Within PET-OMat-S (machine-learned potential), Ga₄Pt₄YLa (space group P4mm, no. 99) (-1% biaxial strain in the (001) plane) is found to have an E_strain of 0.871 meV/atom and an average in-plane stress (σ_xx + σ_yy)/2 (tensile > 0) of -0.791 GPa.